We ran ωB97X-D3(BJ) on the gas-phase ligand-exchange TS for MoO₂Br₂ + BCl₃ → MoO₂BrCl + BBrCl₂ (singlet pathway, elementary step 1 of 2) and found that its magnitude of the imaginary wavenumber is 92 cm^-1 and its net charge of the first reactant fragment from Hirshfeld population analysis is 0.12 e.
When the transition state of the gas-phase ligand exchange Rh(acac)3 + AlH3 → RhH(acac)2 + AlH2(acac) (singlet path; acac: acetylacetonate) is calculated with ωB97X-D3(BJ), the magnitude of the imaginary wavenumber is 304 cm^-1, the rhodium–aluminum interatomic distance for the additional bond joining the reactants is 3.02 Å, the Rh-Al MBO (additional reactant–reactant bond) is 0.19 and the net charge of the first reactant fragment from Hirshfeld population analysis is 0.25 e.
When the TS of the protolysis SiHCl₃(g) + HCl(g) → SiCl₄(g) + H₂(g) (along the singlet reaction coordinate) is calculated with ωB97X-D3(BJ), the magnitude of the imaginary wavenumber is 980 cm^-1, the silicon–hydrogen interatomic distance for the additional bond joining the reactants is 1.80 Å, the Si-H MBO (additional reactant–reactant bond) is 0.21 and the net charge of the first reactant fragment from Hirshfeld population analysis is 0.09 e.
We ran ωB97X-D3(BJ) on the transition state of the gas-phase oxygen transfer MoOCl4 + CO → MoCl4 + CO2 (on the triplet surface) and found that its magnitude of the imaginary wavenumber is 469 cm^-1, its net charge of the first reactant fragment from Hirshfeld population analysis is -0.14 e and its sum of atomic spin populations over the first reactant is 1.72.
When the gas-phase ligand-exchange TS for NiCl₂ + Si₂H₆ → NiHCl + SiH₃SiH₂Cl (on the triplet surface) is calculated with ωB97X-D3(BJ), the magnitude of the imaginary wavenumber is 244 cm^-1, the length of the shorter additional bond between the reactants (Ni-Si) is 2.69 Å, the MBO(Ni–Si) for the shorter additional inter-reactant bond is 0.26, the Ni–Si bond length for the longer additional bond between the two reactants is 2.76 Å, the Ni–Si Mayer bond order (longer extra bond linking the reactants) is 0.23 and the nickel–hydrogen interatomic distance for the additional bond joining the reactants is 1.85 Å.
We ran ωB97X-D3(BJ) on the transition state of the gas-phase reaction Hf(CH3O)3Cp + HOSiH2OSiH2OH → Hf(OSiH2OSiH2OH)(CH3O)3 + CpH (singlet path, step 2 of 2; path: direct proton transfer from the second OH; second reactant: a molecular model of a pair of neighbouring silanols; surface modeled: silica) and found that its magnitude of the imaginary wavenumber is 1001 cm^-1, its hafnium–oxygen interatomic distance for the additional bond joining the reactants is 2.25 Å, its Hf-O MBO (additional reactant–reactant bond) is 0.46 and its net charge of the first reactant fragment from Hirshfeld population analysis is 0.23 e.
We ran ωB97X-D3(BJ) on the TS of the protolysis SiF₄(g) + HCOOH(g) → SiF₃OCHO(g) + HF(g) (along the singlet reaction coordinate) and found that its magnitude of the imaginary wavenumber is 172 cm^-1 and its net charge of the first reactant fragment from Hirshfeld population analysis is -0.16 e.
When the transition state of the gas-phase silylation CoCp2 + SiH4 → Co(SiH3)Cp + CpH (quartet path) is calculated with ωB97X-D3(BJ), the magnitude of the imaginary wavenumber is 1328 cm^-1, the cobalt–hydrogen interatomic distance for the additional bond joining the reactants is 1.87 Å, the Co-H MBO (additional reactant–reactant bond) is 0.20, the net charge of the first reactant fragment from Hirshfeld population analysis is 0.09 e and the sum of atomic spin populations over the first reactant is 2.92.
We ran ωB97X-D3(BJ) on the transition state for HfI₄ + C₆H₅OH → Hf(OC₆H₅)I₃ + HI in the gas phase (singlet path; second reactant: a molecular model of a phenolic hydroxyl; surface modeled: an oxidised carbon mask, or a resist) and found that its magnitude of the imaginary wavenumber is 694 cm^-1 and its net charge of the first reactant fragment from Hirshfeld population analysis is 0.02 e.
We ran ωB97X-D3(BJ) on the transition state of the gas-phase reaction HfCp2Cl2 + Si(OH)2(OSiH3)2 → Hf(OSi(OH)(OSiH3)2)CpCl2 + CpH (singlet path; second reactant: a molecular model of a geminal silanol; surface modeled: silica) and found that its magnitude of the imaginary wavenumber is 1241 cm^-1 and its net charge of the first reactant fragment from Hirshfeld population analysis is 0.15 e.
We ran ωB97X-D3(BJ) on the transition state of the gas-phase ligand exchange Ni(CH2CHCH2)Cp + SiH2Cl2 → NiCpCl + SiH2ClCH2CHCH2 (on the triplet surface) and found that its magnitude of the imaginary wavenumber is 158 cm^-1, its nickel–silicon interatomic distance for the additional bond joining the reactants is 2.85 Å, its Ni-Si MBO (additional reactant–reactant bond) is 0.14, its nickel–hydrogen interatomic distance for the additional bond joining the reactants is 1.91 Å, its Ni-H MBO (additional reactant–reactant bond) is 0.20 and its net charge of the first reactant fragment from Hirshfeld population analysis is 0.07 e.
When the transition state of the gas-phase reaction MoH2Cp2 + Si(OH)(OSiH3)3 → MoHCp2(OH) + SiH(OSiH3)3 (singlet path; second reactant: a molecular model of a lone silanol; surface modeled: silica) is calculated with ωB97X-D3(BJ), the magnitude of the imaginary wavenumber is 364 cm^-1, the molybdenum–silicon interatomic distance for the additional bond joining the reactants is 3.43 Å, the Mo-Si MBO (additional reactant–reactant bond) is 0.12 and the net charge of the first reactant fragment from Hirshfeld population analysis is 0.48 e.
We ran ωB97X-D3(BJ) on the gas-phase ligand-exchange TS for SiF₄ + Al(CH₃)₃ → SiF₃CH₃ + Al(CH₃)₂F (along the singlet reaction coordinate) and found that its magnitude of the imaginary wavenumber is 177 cm^-1 and its net charge of the first reactant fragment from Hirshfeld population analysis is -0.02 e.
We ran ωB97X-D3(BJ) on the transition state for WCl₅ + SiH(NH₂)₃ → WHCl₄ + SiCl(NH₂)₃ in the gas phase (doublet path; second reactant: a molecular model of a hydride on nitride; surface modeled: silicon nitride) (remark: another of the model's groups binds in the highest saddle, which may lie too low) and found that its magnitude of the imaginary wavenumber is 126 cm^-1, its tungsten–silicon interatomic distance for the additional bond joining the reactants is 2.79 Å, its W-Si MBO (additional reactant–reactant bond) is 0.27, its tungsten–nitrogen interatomic distance for the additional bond joining the reactants is 2.20 Å, its W-N MBO (additional reactant–reactant bond) is 0.57 and its net charge of the first reactant fragment from Hirshfeld population analysis is -0.32 e.
When the transition state of the gas-phase ligand exchange Zn(CH3)2 + Si2H6 → ZnH(CH3) + CH3SiH2SiH3 (singlet path) is calculated with ωB97X-D3(BJ), the magnitude of the imaginary wavenumber is 386 cm^-1, the zinc–silicon interatomic distance for the additional bond joining the reactants is 2.50 Å, the Zn-Si MBO (additional reactant–reactant bond) is 0.34 and the net charge of the first reactant fragment from Hirshfeld population analysis is 0.11 e.
We ran ωB97X-D3(BJ) on the transition state of the gas-phase silylation IrCp(CO)2 + SiH4 → Ir(SiH3)(CO)2 + CpH (singlet path, step 1 of 2) and found that its magnitude of the imaginary wavenumber is 118 cm^-1, its iridium–hydrogen interatomic distance for the additional bond joining the reactants is 1.88 Å, its Ir-H MBO (additional reactant–reactant bond) is 0.18 and its net charge of the first reactant fragment from Hirshfeld population analysis is 0.01 e.
We ran ωB97X-D3(BJ) on the transition state of the gas-phase protolysis Ir(acac)(CO)2 + H2O2 → Ir(OOH)(CO)2 + Hacac (singlet path; Hacac: acetylacetone (enol), acac: acetylacetonate) and found that its magnitude of the imaginary wavenumber is 26 cm^-1 and its net charge of the first reactant fragment from Hirshfeld population analysis is -0.05 e.
We ran ωB97X-D3(BJ) on the transition state of the gas-phase abstraction Mo(N(CH3)2)4 + OH → Mo(CH3NCH2)(N(CH3)2)3 + H2O (doublet path) (remark: spin-contaminated) and found that its magnitude of the imaginary wavenumber is 966 cm^-1, its molybdenum–oxygen interatomic distance for the additional bond joining the reactants is 2.25 Å, its Mo-O MBO (additional reactant–reactant bond) is 0.52, its net charge of the first reactant fragment from Hirshfeld population analysis is 0.11 e and its sum of atomic spin populations over the first reactant is 1.01.
When the transition state of the gas-phase protolysis Ru(CH3)Cp(CO)2 + HCl → RuCpCl(CO)2 + CH4 (singlet pathway, elementary step 1 of 2) is calculated with ωB97X-D3(BJ), the magnitude of the imaginary wavenumber is 1097 cm^-1, the ruthenium–hydrogen interatomic distance for the additional bond joining the reactants is 2.03 Å, the Ru-H MBO (additional reactant–reactant bond) is 0.15 and the net charge of the first reactant fragment from Hirshfeld population analysis is 0.42 e.
When the transition state of the gas-phase reaction Hf(CH3O)3Cp + Si(NH2)4 → Hf(NHSi(NH2)3)(CH3O)3 + CpH (singlet path; second reactant: a molecular model of an amino group; surface modeled: silicon nitride) is calculated with ωB97X-D3(BJ) (remark: another of the model's groups binds in the highest saddle, which may lie too low), the magnitude of the imaginary wavenumber is 1155 cm^-1, the hafnium–nitrogen interatomic distance for the additional bond joining the reactants is 2.42 Å, the Hf-N MBO (additional reactant–reactant bond) is 0.37 and the net charge of the first reactant fragment from Hirshfeld population analysis is -0.13 e.
We ran ωB97X-D3(BJ) on the transition state of the gas-phase ligand exchange RuCp2 + AlH3 → RuHCp + AlH2Cp (singlet path, step 1 of 2) and found that its magnitude of the imaginary wavenumber is 392 cm^-1, its ruthenium–aluminum interatomic distance for the additional bond joining the reactants is 2.91 Å, its Ru-Al MBO (additional reactant–reactant bond) is 0.23 and its net charge of the first reactant fragment from Hirshfeld population analysis is 0.27 e.
When the transition state of the gas-phase protolysis Rh(Me-amd)(CO)2 + HCl → RhCl(CO)2 + HMe-amd (singlet path; HMe-amd: N,N'-dimethylacetamidine, Me-amd: N,N'-dimethylacetamidinate) is calculated with ωB97X-D3(BJ), the magnitude of the imaginary wavenumber is 47 cm^-1 and the net charge of the first reactant fragment from Hirshfeld population analysis is 0.42 e.
We ran ωB97X-D3(BJ) on the transition state of the gas-phase addition RuO4 + CH3OH → RuO3(CH3O)(OH) (singlet path) and found that its magnitude of the imaginary wavenumber is 1105 cm^-1 and its net charge of the first reactant fragment from Hirshfeld population analysis is 0.05 e.
When the activated complex through which NH₃ oxidatively adds to Co(CH₂CHCH₂)(CO)₂ in the gas phase to yield CoH(CH₂CHCH₂)(NH₂)(CO)₂ (along the singlet reaction coordinate) is calculated with ωB97X-D3(BJ), the magnitude of the imaginary wavenumber is 876 cm^-1 and the net charge of the first reactant fragment from Hirshfeld population analysis is 0.13 e.